DFT results

harmonic transition-state theory on rev-vdW-DF2 gives the step H2O* + Cl* → HCl* + OH* on RuAl(100) with Al termination (remark: this method missed its lab check on barriers) a log10 of the reverse rate constant in s⁻¹ at 300 °C, per site at unit coverages of 12.4.
harmonic transition-state theory on rev-vdW-DF2 gives Ti(CH3)Cl3* → Ti(CH3)Cl2* + Cl* on the Si-terminated C54-TiSi2(111) surface (remark: this method missed its lab check on barriers; a pose that displaces a surface atom is lower) a log10 of the reverse rate constant in s⁻¹ at 300 °C, per site at unit coverages of 8.0.
harmonic transition-state theory on RPBE//rev-vdW-DF2 predicts that AlH(N(CH3)3)* → Al(N(CH3)3)* + H* on Ir(111) has a log10 of the reverse rate constant in s⁻¹ at 300 °C, per site at unit coverages of 12.0.
harmonic transition-state theory on rev-vdW-DF2 gives the step NH3* + Cl* → NH2* + HCl* on Al3Ta(110) with Al termination (remark: this method missed its lab check on barriers) a log10 of the reverse rate constant in s⁻¹ at 300 °C, per site at unit coverages of 9.1.
harmonic transition-state theory on r2SCAN+rVV10//rev-vdW-DF2 predicts that the reaction Ti(C2H5)(CH3)Cl2* → Ti(CH3)Cl2* + C2H5* on Al-terminated Al3Ti(110) (remark: the same calculation in rev-vdW-DF2 missed its lab check on barriers; may include the slab's own magnetism) has a log10 of the reverse rate constant in s⁻¹ at 300 °C, per site at unit coverages of 9.5.
harmonic transition-state theory on RPBE//rev-vdW-DF2 gives the elementary step *H2O + *O → 2 *OH over W(110) a log10 of the reverse rate constant in s⁻¹ at 300 °C, per site at unit coverages of 10.6.
harmonic transition-state theory on optB88-vdW//rev-vdW-DF2 predicts that the reaction Mo(NH3)(CO)2* → Mo(NH3)(CO)* + CO* on Mo/N-terminated β-Mo2N(001) (remark: the same calculation in rev-vdW-DF2 missed its lab check on barriers; no saddle, as the path falls straight to the products) has a log10 of the reverse rate constant in s⁻¹ at 300 °C, per site at unit coverages of 11.4.
harmonic transition-state theory on optB88-vdW//rev-vdW-DF2 gives Ru(acac)3* → Ru(CH3C(O)CHC(CH2)O)(acac)2* + H* on Ru(0001) (acac: acetylacetonate) (remark: the same calculation in rev-vdW-DF2 missed its lab check on barriers; close to its periodic image, so may depend on the cell's size) a log10 of the reverse rate constant in s⁻¹ at 300 °C, per site at unit coverages of -2.8.
harmonic transition-state theory on RPBE//rev-vdW-DF2 predicts that Ti(CH3CH(CH2)CH3)(CH3)Cl2* → Ti(CH3)Cl2* + CH3CH(CH2)CH3* on the Al-terminated γ-TiAl(110) surface (remark: may include the slab's own magnetism; the saddle has no imaginary mode on a rigid slab) has a log10 of the reverse rate constant in s⁻¹ at 300 °C, per site at unit coverages of 6.8.
harmonic transition-state theory on RPBE//rev-vdW-DF2 predicts that the surface reaction NH3(ads) + F(ads) → NH2(ads) + HF(ads) on Rh(111) has a log10 of the reverse rate constant in s⁻¹ at 300 °C, per site at unit coverages of 7.3.
harmonic transition-state theory on r2SCAN+rVV10//rev-vdW-DF2 gives the reaction TaI5* → TaI4* + I* on N-terminated ε-TaN(10-11) (remark: the same calculation in rev-vdW-DF2 missed its lab check on barriers; it probably has a faster way to split; no saddle, as the path falls straight to the products; a reactant or product has no intact minimum; further bonds break past the saddle) a log10 of the reverse rate constant in s⁻¹ at 300 °C, per site at unit coverages of -3.7.
harmonic transition-state theory on rev-vdW-DF2 predicts that the reaction CuCl* → Cu* + Cl* on Al-terminated θ-CuAl2(001) precovered with 6.8 CH3 per nm² (surface cell area 1.46 nm²) (remark: this method missed its lab check on clean surfaces' barriers; the surface itself rearranges; the layer rearranges into a higher form than its reference, and a lower one may exist; an adsorbed atom has sunk below the surface; the saddle has no imaginary mode on a rigid slab) has a log10 of the reverse rate constant in s⁻¹ at 300 °C, per site at unit coverages of 4.6.
harmonic transition-state theory on rev-vdW-DF2 predicts that WO2F* → WO2* + F* on the Si-terminated tetragonal WSi2(112) surface (remark: this method missed its lab check on barriers; the surface itself rearranges) has a log10 of the reverse rate constant in s⁻¹ at 300 °C, per site at unit coverages of 3.3.
harmonic transition-state theory on RPBE//rev-vdW-DF2 predicts that Nb(CH2)(CH3)2Cl2* → Nb(CH3)2Cl2* + CH2* on Si-terminated NbSi2(10-12) (remark: the surface itself rearranges; the barrier may be far too high, as the path may not begin at the reactant's lowest pose) has a log10 of the reverse rate constant in s⁻¹ at 300 °C, per site at unit coverages of -1.7.
harmonic transition-state theory on RPBE//rev-vdW-DF2 predicts that Co(CH2CHCH2)(CO)3* → Co(CO)3* + CH2CHCH2* on Al/Co-terminated CoAl(110) (remark: the program warned about an electronic state) has a log10 of the reverse rate constant in s⁻¹ at 300 °C, per site at unit coverages of -13.4 and a log10 of the reaction probability per gas-surface collision at 300 °C of -14.1.
harmonic transition-state theory on r2SCAN+rVV10//rev-vdW-DF2 gives SiI3N(C(CH3)(NCH(CH3)2))(CH(CH3)2)* → SiI2N(C(CH3)(NCH(CH3)2))(CH(CH3)2)* + I* on the Ni-terminated δ-Ni2Si(100) surface (axes b < a < c) (remark: the same calculation in rev-vdW-DF2 missed its lab check on barriers; further bonds break past the saddle) a log10 of the reverse rate constant in s⁻¹ at 300 °C, per site at unit coverages of -8.3 and a log10 of the reaction probability per gas-surface collision at 300 °C of 0.0.
harmonic transition-state theory on RPBE//rev-vdW-DF2 predicts that *Al(CH3)3 + *RhF6 → *Al(CH3)3F + *RhF5 on the mixed Al/Rh-terminated RhAl(110) surface (remark: further bonds break past the saddle) has a log10 of the reverse rate constant in s⁻¹ at 300 °C, per site at unit coverages of -18.1.
harmonic transition-state theory on rev-vdW-DF2 predicts that the dissociation of adsorbed MoO2I into adsorbed MoO2 and I on Mo(110) (remark: this method missed its lab check on barriers) has a log10 of the reverse rate constant in s⁻¹ at 300 °C, per site at unit coverages of 9.8.
harmonic transition-state theory on rev-vdW-DF2 gives the reaction SiICH3* → SiCH3* + I* on Si-terminated tetragonal MoSi2(112) (remark: this method missed its lab check on barriers; the surface itself rearranges; the saddle is mainly another motion than the bond's breaking) a log10 of the reverse rate constant in s⁻¹ at 300 °C, per site at unit coverages of 8.3.
harmonic transition-state theory on r2SCAN+rVV10//rev-vdW-DF2 gives the reaction Ti(NH3)Cl3* → TiCl3* + NH3* on N/Ti-terminated TiN(100) (remark: the same calculation in rev-vdW-DF2 missed its lab check on barriers; a lower minimum than the products' lies just after the saddle) a log10 of the reverse rate constant in s⁻¹ at 300 °C, per site at unit coverages of 9.1.
harmonic transition-state theory on RPBE//rev-vdW-DF2 predicts that SiI3OC(CH3)(CHC(CH3)(O))(a) fragmentation to acac(a) + SiI3(a) on (111)-oriented NiSi2 with a terminating layer of Si (acac: acetylacetonate) (remark: only an estimate, as no saddle converged) has a log10 of the reverse rate constant in s⁻¹ at 300 °C, per site at unit coverages of -0.5 and a log10 of the reaction probability per gas-surface collision at 300 °C of -13.0.
harmonic transition-state theory on optB88-vdW//rev-vdW-DF2 predicts that the reaction (Cp)* → CHCHCHCHCH* on Ni/Si-terminated NiSi(010) (axes b < a < c) (remark: the same calculation in rev-vdW-DF2 missed its lab check on barriers; the surface itself rearranges; the barrier may be too low, as DFT didn't follow the whole path) has a 300 °C reverse rate constant, log10(k/s⁻¹) of 4.5.
harmonic transition-state theory on optB88-vdW//rev-vdW-DF2 predicts that the surface reaction SiI3N(C(CH3)(NCH3))(CH3)(ads) → SiI2N(C(CH3)(NCH3))(CH3)(ads) + I(ads) on RuSi(110) (CsCl structure type, Ru/Si termination) (remark: the same calculation in rev-vdW-DF2 missed its lab check on barriers) has a log10 of the reverse rate constant in s⁻¹ at 300 °C, per site at unit coverages of -8.7 and a log10 of the reaction probability per gas-surface collision at 300 °C of 0.0.
harmonic transition-state theory on r2SCAN+rVV10//rev-vdW-DF2 gives the reaction SiBr3I* → SiBr3* + I* on Si-terminated TaSi2(10-12) (remark: the same calculation in rev-vdW-DF2 missed its lab check on barriers; the surface itself rearranges) a log10 of the reverse rate constant in s⁻¹ at 300 °C, per site at unit coverages of -3.3.
harmonic transition-state theory on r2SCAN+rVV10//rev-vdW-DF2 gives the reaction Mo(PF3)5* → Mo(PF3)4* + PF3* on Si-terminated Mo3Si(110) (remark: the same calculation in rev-vdW-DF2 missed its lab check on barriers) a log10 of the reverse rate constant in s⁻¹ at 300 °C, per site at unit coverages of -3.3.